When Sn3P4 (P-43m, No. 215) is calculated with PET-OMAD-S (machine-learned potential), the atomic volume is 24.3 Å3/atom.
We ran r2SCAN meta-GGA on Mg2ZnO3 (P-6m2) and found that its unit-cell parameter a is 3.475 Å, its lattice parameter c is 12.71 Å, its crystal density is 4.046 g/cm3 and its average nearest-neighbour interatomic distance is 2.007 Å.
We ran WC on MgHgSe2 (P3m1) and found that its atomic volume is 28.1 Å3/atom.
We ran DFT-LDA on Heusler MnPd2In ((001) biaxial strain, ε = +1.5%) and found that its magnetic moment per atom is 1.00 μB per atom.